DFT results

According to DFT-r2SCAN, a-Sn-Zn-O with an Sn:Zn atomic ratio of 2:1 (remark: a learned potential made the glass) has a mean d_Sn-O (bond length) of 2.084 Å and a mean d_Zn-O (bond length) of 2.039 Å.